- Nb2Hf in #164, Mn_Hf defect, 16.7% Mn doping: GGA-PBEsol DOS near E_F (about ±0.4 eV) 1.295 states/eV per atom
- W2NbTaS8, I_S defect (next to 1 Nb, 1 Ta and 1 W) in a sheet, site fraction 1/24: GGA-PBE DOS near E_F (about ±0.4 eV) 0.379 states/eV per atom
- rock-salt yttrium(III) phosphide in #225, La_Y defect, site fraction 1/16: GGA-PBE DOS near E_F (about ±0.4 eV) 0.108 states/eV per atom
- Fe3OsB4 in #6: GGA-PBE DOS near E_F (about ±0.4 eV) 0.723 states/eV per atom, spin polarisation of the electronic states near the Fermi level -52.60 %, max. atomic spin moment m_s 1.657 Bohr magnetons
- Ag3Pb3AuBi in Pmm2: GGA-PBEsol DOS near E_F (about ±0.4 eV) 0.381 states/eV per atom
- Ti3AlC in Pm-3m, Pb substituting for Al, 25% Pb: GGA-PBEsol DOS near E_F (about ±0.4 eV) 0.766 states/eV per atom
- AuPd in #166: r²SCAN+rVV10 (remark: doubtful) DOS near E_F (about ±0.4 eV) 0.583 states/eV per atom
- TaSiC2 in #156, vanadium replacing tantalum (site 2 of 2), 25% V doping: GGA-PBE DOS near E_F (about ±0.4 eV) 0.285 states/eV per atom
- WMoN2 in P3m1, S substituting for N (site 3 of 4), under -1.6% of biaxial strain in the (0001) plane, 25% S: GGA-PBE DOS near E_F (about ±0.4 eV) 0.534 states/eV per atom
- Pd (palladium): SCAN (remark: doubtful) DOS near E_F (about ±0.4 eV) 1.576 states/eV per atom
- Al4CuMn in #97, neutral Al_Cu defect, cell size N_atoms = 24: GGA-PBE DOS near E_F (about ±0.4 eV) 0.422 states/eV per atom, spin polarisation of the electronic states near the Fermi level 32.20 %, total magnetic moment per cell 6.006 Bohr magnetons, max. atomic spin moment m_s 1.631 Bohr magnetons
- RuIr6 in C2/m, neutral Ir vacancy (next to 10 Ir and 2 Ru), 28-atom cell: PW91 DOS near E_F (about ±0.4 eV) 0.958 states/eV per atom